First-principles data

CrO₄W [P-42₁m], -1.5% biaxial strain in the (110) plane by PET-OMat-S (machine-learned potential) (remark: doubtful: it relaxed to a cell whose proportions differ from the given one's by over 8%) -> total energy per atom referenced to zero strain 8.600 meV per atom, average in-plane normal stress (+ tensile, − compressive) -8.459 GPa
GeSb2Te4, sheet, +3% biaxial strain in its plane by DFT-PBEsol -> total energy per atom referenced to zero strain 12.99 meV per atom, average in-plane stress (tensile positive) 3.046 N/m
Cu₅Ni₃ [P2/m], +0.75% biaxial strain in the (010) plane by revPBE -> total energy per atom referenced to zero strain 1.192 meV per atom, average in-plane normal stress (+ tensile, − compressive) 2.100 GPa
GeO₈Pb₇ [Cm], -1% biaxial strain in the (001) plane by rev-vdW-DF2 -> total energy per atom referenced to zero strain 1.308 meV per atom, average in-plane normal stress (+ tensile, − compressive) -0.975 GPa
Mg₈S₄Se₃Te [P3m1], +1.5% biaxial strain in the (0001) plane by DFT-r2SCAN -> total energy per atom referenced to zero strain 3.153 meV per atom, average in-plane normal stress (+ tensile, − compressive) 1.374 GPa
GeO₅SrTi [P2₁/c], +2.4% biaxial strain in the (001) plane by rigid-ion Morse (force field) (remark: doubtful) -> total energy per atom referenced to zero strain 9.243 meV per atom, average in-plane normal stress (+ tensile, − compressive) 4.567 GPa
AuCuLi₄Sb₂ [R3m], +1% biaxial strain in the (0001) plane by optB88-vdW -> total energy per atom referenced to zero strain 1.371 meV per atom, average in-plane normal stress (+ tensile, − compressive) 1.260 GPa
Cd4HgS5 [P3m1], +0.8% uniaxial strain along [0001] by PET-OMAD-S (machine-learned potential) -> total energy per atom referenced to zero strain 0.357 meV per atom, σ (uniaxial, tension positive) 0.553 GPa
Cd₂ClP, nanosheet, +2.4% uniaxial strain in its plane, at right angles to a shortest lattice vector by PET-MAD-S 1.6+D3(BJ) (machine-learned potential) -> total energy per atom referenced to zero strain 2.077 meV per atom, σ2D (uniaxial, tensile positive) 0.746 N/m
AlInN₄Sc₂ [I-4m2], +1.6% biaxial strain in the (100) plane, other dimensions held by DFT-PBEsol -> total energy per atom referenced to zero strain 8.104 meV per atom, average in-plane normal stress (+ tensile, − compressive) 7.323 GPa
A15 AuTa₃, +1.5% biaxial strain in the (001) plane, other dimensions held by PET-OMat-S (machine-learned potential) -> total energy per atom referenced to zero strain 10.45 meV per atom, average in-plane normal stress (+ tensile, − compressive) 5.999 GPa
GeSi₂Sn [P3m1], -4.5% biaxial strain in the (0001) plane, other dimensions held by GFN1-xTB (tight binding) -> total energy per atom referenced to zero strain 49.26 meV per atom, average in-plane normal stress (+ tensile, − compressive) -7.871 GPa
Co₃NiSi₄ [R3], +2% biaxial strain in the (11-20) plane by GFN1-xTB (tight binding) -> total energy per atom referenced to zero strain 6.171 meV per atom, average in-plane normal stress (+ tensile, − compressive) 3.975 GPa
niobium monophosphide [I4₁md], -0.8% biaxial strain in the (001) plane by PET-OMAD-S (machine-learned potential) -> total energy per atom referenced to zero strain 1.990 meV per atom, average in-plane normal stress (+ tensile, − compressive) -2.564 GPa
S₈Sn₃Zr [R-3m], -2% uniaxial strain along [0001] by RPBE -> total energy per atom referenced to zero strain 2.187 meV per atom, σ (uniaxial, tension positive) -1.367 GPa
Mo₃S₇SeV [P3m1], -1% biaxial strain in the (0001) plane by DFT (LDA) (remark: doubtful) -> total energy per atom referenced to zero strain 3.095 meV per atom, average in-plane normal stress (+ tensile, − compressive) -2.888 GPa
SSeW [R3m], +1.5% biaxial strain in the (0001) plane, other dimensions held by SevenNet-l3i5+D3(BJ) (machine-learned potential) -> total energy per atom referenced to zero strain 6.254 meV per atom, average in-plane normal stress (+ tensile, − compressive) 3.575 GPa
Ga₇InSe₈ [P3m1], +2.4% shear strain between [1-100] and [0001] by PET-OMAD-S+D3(BJ) (machine-learned potential) -> total energy per atom referenced to zero strain 0.604 meV per atom, shear component of the stress tensor 0.333 GPa
Ge₃N₈Si₃ [R-3m], -1.2% uniaxial strain along [0001] by PET-OMAD-S (machine-learned potential) -> total energy per atom referenced to zero strain 2.492 meV per atom, σ (uniaxial, tension positive) -7.387 GPa
AgAl3 [C2/m], +1.6% biaxial strain in the (001) plane, other dimensions held by DFT-PBEsol -> total energy per atom referenced to zero strain 4.941 meV per atom, average in-plane normal stress (+ tensile, − compressive) 2.981 GPa
Ba₃O₄Sr [Pm-3m], +0.75% shear strain between [110] and [001] by RPBE -> total energy per atom referenced to zero strain 0.157 meV per atom, shear component of the stress tensor 0.309 GPa
O₈SnTi₃ [C2/m], +2.4% biaxial strain in the (001) plane, other dimensions held by PET-OMat-S (machine-learned potential) -> total energy per atom referenced to zero strain 17.96 meV per atom, average in-plane normal stress (+ tensile, − compressive) 10.24 GPa
chalcopyrite zinc germanium diarsenide [I-42d], -2% uniaxial strain along [001] by DFT-PBE -> total energy per atom referenced to zero strain 1.972 meV per atom, σ (uniaxial, tension positive) -1.298 GPa
GeSn [C2/m], +0.75% biaxial strain in the (001) plane by DFT-r2SCAN (remark: doubtful: it includes the strain energy of another functional's geometry) -> total energy per atom referenced to zero strain -0.579 meV per atom